rhombohedral P$_{2}$Br$_{3}$Cl$_{4}$ [No. 146] by r²SCAN+D4 => net magnetic moment μ 0.00 μ_B/atom
trigonal Sn$_{7}$Ti$_{10}$ [No. 162] by r²SCAN => mean atomic volume 19.1 Å^3/atom